{"formula": "the reaction Al(CH3)2F* → Al(CH3)F* + CH3* on Al-terminated γ-TiAl(110)", "xc": "r²SCAN+rVV10//rev-vdW-DF2", "remark": "the same calculation in rev-vdW-DF2 missed its lab check; the slab's lower magnetic state isn't used; the top lies below the separated reactants or products", "ETS − EIS, with the adsorbed reactant as initial state [eV]": 0.09, "Ea,app (from the gas-phase reactant) [eV]": -1.57}
{"formula": "fluorine substituting for oxygen in amorphous InGaZnO4 generated with a cooling rate of 270 K/ps", "case": "averaged across sites, EF at the CBM, relative to half the F2 and half the O2 energies", "xc": "r2SCAN meta-GGA", "remark": "a learned potential made the glass; not checked against measurements", "energy of formation for charge state +1 [eV]": -0.96}
{"formula": "rhodium monosilicide (RhSi)", "sg": "Pnma, No. 62", "case": "B at a vacancy trap on the Si sublattice, 6 Rh and 2 Si around B, counting Si vacancy formation relative to pure Si, B chemical potential set by its α-rhombohedral phase", "xc": "RPBE on rescaled r²SCAN geometries", "remark": "not checked against measurements", "heat of solution without zero-point correction [eV]": 1.94}
{"formula": "R3m phase of InGaZnO4 with niobium impurities occupying 6.25% of the zinc lattice sites (7.7×10²⁰ per cm³)", "case": "Ga/Zn layer-ordered crystal, periodic neutral dopants, pristine r2SCAN cell, no SOC", "xc": "TASK on r²SCAN geometries", "remark": "not checked against measurements; dopant states pin the Fermi level, so the carrier count is an estimate", "mean energy of the second-lowest majority-spin Nb d level in the conduction band (above the valence band edge) [eV]": 5.92, "bottom of the second-lowest majority-spin Nb d level in the conduction band (above the valence band edge) [eV]": 5.80, "top of the second-lowest majority-spin Nb d level in the conduction band (above the valence band edge) [eV]": 6.05, "filling of the second-lowest majority-spin Nb d level in the conduction band [%]": 0.0, "share on Nb of the second-lowest majority-spin Nb d level in the conduction band [%]": 51}
{"formula": "Cu(111) + 4.6 Cl/nm² (adsorbed on the bare surface)", "case": "0.66 nm² surface cell", "xc": "r²SCAN+rVV10", "mean atoms-in-molecules (AIM) charge on added Cl attached to 3 Cu in an fcc hollow [e]": -0.53, "mean chlorine–copper bond length for added chlorine bound to 3 copper atoms in a face-centered cubic hollow site [Å]": 2.358}
{"formula": "flat, uncovered fcc-Ir(322) surface without adsorbates", "case": "smallest surface unit cell", "xc": "PBEsol + SOC + Boltzmann transport", "remark": "the same calculation in r2SCAN missed its lab check", "non-specularity 1 − p of electron scattering (0 if specular)": 0.729, "Δρ·d per surface, thick-film limit, averaged over current directions [μΩ cm nm]": 4.83, "Δρ·d per surface, thick-film limit, I ∥ [01-1] [μΩ cm nm]": 3.89, "Δρ·d per surface, thick-film limit, I ∥ [4-3-3] [μΩ cm nm]": 5.78, "degree of diffuse electron scattering 1 - p without relaxation (0 when purely specular)": 0.720, "(ρ_film − ρ0)·t/2 for a thick film with two identical, totally diffuse surfaces [μΩ cm nm]": 6.63}
{"formula": "solution-phase reaction H3PO4 + SiBr(SiH3)3 → HBr + Si(SiH3)3(OP(O)(OH)2) with water as the solvent", "case": "pure water as a continuum only, non-dissociated solutes at 1 mol/L", "xc": "ωB97M-V/SMD//B3LYP-D4", "remark": "checked against only a few measurements", "ΔG of reaction (25 °C) [kJ/mol]": 26.6, "reaction electronic energy [kJ/mol]": 22.5}
{"formula": "phosphosilicate glass (P/Si molar ratio 0.125, simulated as Si32P4O74)", "case": "reaction Si-O + NH3 → Si-NH2 + H-O of one molecule with one Si-O bond, for one representative 1.62 Å Si–O bond, attacked Si coordinated by 4 O, leaving O by 2 Si, Si–O–Si angle 131°", "xc": "PBE0-D3(BJ) on r²SCAN+rVV10 geometries", "remark": "the same calculation in r2SCAN+rVV10 missed its lab check on reaction energies; the glass is a bond-switching model", "overall reaction energy from the free gas molecule and guest-free glass to the product (negative if downhill) [eV]": 0.96}
{"formula": "F on O's site in amorphous Ga-Zn oxide (Ga:Zn = 1:1)", "case": "at an O site originally bonded to Ga at 1.79 Å, Zn at 1.90 Å, Zn at 1.95 Å", "xc": "HSE06 hybrid DFT", "remark": "a learned potential made the glass; not checked against measurements; one site in one model", "energy of reaction of ½F2 with the oxygen vacancy of charge 0 to give a filled site of charge +1 (Fermi level at the bottom of the conduction band, negative if energetically favourable) [eV]": -3.77, "energy of reaction of ½F2 with the oxygen vacancy of charge +2 to give a filled site of charge +1 (Fermi level at the bottom of the conduction band, negative if energetically favourable) [eV]": -5.59}
{"formula": "tantalum mononitride (TaN)", "sg": "Fm-3m, No. 225", "case": "sheared along [110] on (001), cell otherwise free to relax", "xc": "RPBE", "remark": "not checked against measurements; in r2SCAN the structure is unstable, or nearly so, even before it's strained; another distortion may set in much earlier; earlier instabilities weren't tested", "engineering shear strain γ at the ideal shear strength [%]": 38.5}
{"formula": "α-quartz silicon dioxide", "sg": "P3221, No. 154", "case": "interstitial Cu atom (Cu_i)", "xc": "r2SCAN meta-GGA", "net atomic charge of Cu from Bader analysis, defect charge state +2 [e]": 1.27, "net atomic charge of Cu from Bader analysis, defect charge state +1 [e]": 0.73, "net atomic charge of Cu from Bader analysis, defect charge state -1 [e]": -0.06}
{"formula": "cation–anion co-doped tetragonal Hf0.5Zr0.5O2 (P42/nmc) with Ta on 3.12% of cation sites and N on 1.56% of anion sites", "case": "cell and ions relaxed to zero stress, single Zr16Hf15TaO63N SQS cell", "xc": "DFT-LDA", "remark": "the same calculation in r2SCAN+rVV10 missed its lab check", "energy referenced to the polar Pca21 structure [meV per formula unit]": 40.8}
{"formula": "Ruddlesden-Popper Sr5Ti4O13", "case": "(001) film clamped to the lattice of SrMoO3, space group Cmc21, the ideal Ruddlesden-Popper cell's axes a ≤ b", "xc": "DFT-LDA", "remark": "not checked against measurements", "mean Ti polar displacement ⟨ua⟩ [Å]": 0.073, "average polar displacement of Ti along b [Å]": 0.073, "polar displacement parallel to c averaged over titanium sites [Å]": 0.000}
{"formula": "gas-phase reaction GeCl3(SH) → GeCl3 + SH", "xc": "CCSD(T)//PBE0-D3(BJ)", "remark": "not checked against measurements", "ΔH_diss(298 K) of the bond [kJ/mol]": 309.1}
{"formula": "amorphous In-Ga-Zn oxide (In:Ga:Zn = 4:1:1)", "case": "In atom (bonded to 5 O; 3.70 Å from the defect) at interstitial H (charge -1; as a hydroxyl; nearest metals Ga at 2.5 Å, Zn at 2.7 Å, In at 2.7 Å, Zn at 3.1 Å and In at 3.2 Å)", "xc": "r2SCAN meta-GGA", "remark": "such values missed their lab check, which had only other elements; a learned potential made the glass; it may ionize in a larger cell; metals trap two of the electrons, and in HSE06 such forms are almost never as stable as charge +1", "¹¹⁵In NMR quadrupolar coupling parameter C_Q [MHz]": 84, "asymmetry parameter of the nuclear quadrupole interaction": 0.78}
{"formula": "*CH3C(C)C(CH2)CH3 + *O → *CH3C(CH2)C(C)CH2 + *OH on Ru(10-15)", "xc": "rev-vdW-DF2", "remark": "this method missed its lab check", "ΔE‡ from the separately adsorbed reactants [eV]": 1.34}
{"formula": "surface reaction Al(N(CH3)2)(CH3)(ads) → Al(N(CH3)2)(ads) + CH3(ads) on the Al termination of Al3Ta(110)", "xc": "r²SCAN+rVV10//rev-vdW-DF2", "remark": "the same calculation in rev-vdW-DF2 missed its lab check", "ETS − EIS, with the adsorbed reactant as initial state [eV]": 1.16}
{"formula": "amorphous InGaO_x (In/Ga = 2/1)", "case": "O atom (bonded to 3 In at 2.09 to 2.14 Å), quenched structure 2, no defects", "xc": "LAK on r²SCAN geometries", "remark": "such values missed their lab check; a learned potential made the glass", "oxygen-17 quadrupolar coupling C_Q [MHz]": -2.82}
{"formula": "Cl⁻ coordination to aqueous [CdCl2(H2O)4] forming [CdCl3(H2O)3]⁻ with loss of H2O", "xc": "PBE0-D3(BJ)/SMD//B3LYP-D4 with no outer waters", "remark": "the same calculation in ωB97M-V/SMD missed its lab check; the method's mean absolute error on like measurements is 8.8 log units", "log10 of the stability constant at 25 °C": 6.5}
{"formula": "amorphous HfO2 with 6.7 OH per nm²", "case": "reaction [C6H6N]* + Hf(MeCp)2Me2 → Me* + [C6H6N]Hf(MeCp)2Me (Hf(MeCp)2Me2 = dimethylbis(methylcyclopentadienyl)hafnium) at a full inhibitor layer of aniline (bound by aniline + OH* → C6H6N* + H2O; 4.2 per nm²), less one molecule per cell,, 1.19 nm² cell", "xc": "optB88-vdW//r²SCAN+rVV10", "remark": "not checked against measurements; one patch of a glass that a learned potential made", "reaction energy from the separated reactants to the adsorbed products [eV]": -0.75, "reaction energy to the fully separated products, referenced to the separated reactants [eV]": 0.75}
{"formula": "m-HfO2 (space group P21/c) with substitutional Al at 12.5% and Ce at 6.25% of cation sites plus charge-compensating vacancies at 3.12% of O sites", "case": "cell and ions relaxed to zero stress, single Hf26Al4Ce2O62 SQS cell", "xc": "r²SCAN+rVV10", "density [g/cm^3]": 9.201, "effective polar optical phonon frequency [cm-1]": 332}
{"formula": "Ag", "sg": "Fm-3m", "case": "coherent twin boundary on (111), under 3% compressive strain along the plane's normal, counting the work against that constant stress", "xc": "r2SCAN meta-GGA", "remark": "rough", "excess volume per unit fault area, ΔV/A [Å]": 0.01}
{"formula": "amorphous In-Ga-Zn oxide (In:Ga:Zn = 2:2:1)", "case": "O atom (bonded to 2 Ga and 1 Zn at 1.84 to 1.95 Å), defect-free, quenched sample 7", "xc": "LAK on r²SCAN geometries", "remark": "such values missed their lab check; a learned potential made the glass", "oxygen-17 quadrupolar coupling C_Q [MHz]": 5.61}
{"formula": "β-Si3N4(0001) slab covered with 6.0 Cl/nm² and 6.0 NH/nm²", "case": "etch step (*N)2(*NH)SiCl + HCl(g) → (*N)2SiCl2···*NH2 (HCl adding across the Si-N back bond (to *NH)), 1.50 nm² surface cell", "xc": "r²SCAN+rVV10", "Si-Cl distance at the transition state (a bond that the reaction forms) [Å]": 2.62, "N-H distance at the transition state (a bond that the reaction forms) [Å]": 1.05, "chlorine–hydrogen separation in the transition state for the bond that breaks [Å]": 2.06}
{"formula": "dissociative electron capture by gaseous CHBrI2 to give CHBrI + I⁻", "xc": "ωB97M-V//ωB97X-D3(BJ)", "remark": "not checked against measurements", "reaction threshold energy from thermochemistry at 0 K [eV]": -1.07}
{"formula": "Zr5Sb4", "sg": "P63/mcm", "case": "r2SCAN structure", "xc": "LAK", "specific Sharvin conductance, (0001) plane [×10¹⁵ S/m²]": 0.494, "specific Sharvin conductance, (10-10) plane [×10¹⁵ S/m²]": 0.321, "specific Sharvin conductance, (11-20) plane [×10¹⁵ S/m²]": 0.325, "specific Sharvin conductance, (10-11) plane [×10¹⁵ S/m²]": 0.452}
{"formula": "cubic indium sesquioxide", "case": "Ga dopant on an In site (Ga_In), In position of site symmetry S6, defect charge +2, electron-phonon scattering not included", "xc": "HSE06 (partly with r²SCAN force constants) + T-matrix and Boltzmann transport", "remark": "the same calculation in r2SCAN missed its lab check on dopants that give free carriers; the defect's scattering is probably a little low; rough, as an atom is too loosely held to be harmonic", "defect concentration for a 10% reduction in lattice thermal conductivity at 300 K [cm⁻³]": 2.1e+19, "defect concentration for a 50% reduction in lattice thermal conductivity at 300 K [cm⁻³]": 4e+20}
{"formula": "isolated neutral Be–Rb atom pair", "case": "sign convention: + for a positive Rb end, state: lowest found", "xc": "scalar-relativistic r²SCAN", "electric dipole moment at an internuclear distance of 1.4 Å [D]": 5.55, "electric dipole moment at an internuclear distance of 1.5 Å [D]": 5.96, "electric dipole moment at an internuclear distance of 1.6 Å [D]": 6.28, "electric dipole moment at an internuclear distance of 1.8 Å [D]": 6.66, "electric dipole moment at an internuclear distance of 2 Å [D]": 7.20, "electric dipole moment at an internuclear distance of 2.2 Å [D]": 7.31}
{"formula": "Mo(110) (clean surface)", "case": "reaction [O]* + Ru(tmm)(CO)3 → [O]Ru(tmm)(CO)2* + CO (Ru(tmm)(CO)3 = tricarbonyl(trimethylenemethane)ruthenium) at a full inhibitor layer of acetic acid (bound by AcOH → C2H3O* + O* + ½ H2; 3.9 per nm²), less one molecule per cell,, supercell area 1.54 nm², p_gas = 10 Pa", "xc": "transition-state theory on optB88-vdW//r²SCAN+rVV10", "remark": "not checked against measurements; from a constrained structure, not a true saddle; the top may be a constrained point on the way into the layer; with estimated vibrations", "Arrhenius activation energy of the reaction from the adsorbed state at 250 °C [eV]": 0.79, "common logarithm of the forward reaction rate coefficient (per second, from the adsorbed state) at 250 °C": 5.5, "log10 of the back-reaction rate constant in s⁻¹ at 250 °C": 1.2, "log10 of the gross forward rate per site in s⁻¹ at 250 °C, not corrected for the reverse reaction": -3.3}
{"formula": "gas-phase reaction Be(OiPr)2 → Be(OiPr) + OiPr", "xc": "a collision-limit estimate on PBE0-D3(BJ)", "remark": "not checked against measurements", "log10 of the upper limit to the high-pressure-limit rate constant (s⁻¹) at 200 °C": -35.1, "log10 of the upper limit to the high-pressure-limit rate constant (s⁻¹) at 300 °C": -25.6, "log10 of the upper limit to the high-pressure-limit rate constant (s⁻¹) at 400 °C": -18.9}
{"formula": "initially bare Al(110), after adsorbing 2.2 Br per nm²", "case": "0.90 nm² cell", "xc": "rev-vdW-DF2//r²SCAN+rVV10", "remark": "r2SCAN+rVV10 missed its lab check on level shifts", "electron work function [eV]": 5.10, "work function change relative to the unmodified surface [eV]": 0.84}
{"formula": "non-crystalline In–Ga–Zn oxide with [In]:[Ga]:[Zn] = 10:1:1", "case": "In atom (bonded to 6 O at 2.05 to 2.27 Å), quenched structure 2, no defects", "xc": "HSE06 on r²SCAN geometries", "remark": "such values missed their lab check, which had only other elements; a learned potential made the glass", "¹¹⁵In NMR quadrupolar coupling parameter C_Q [MHz]": 110}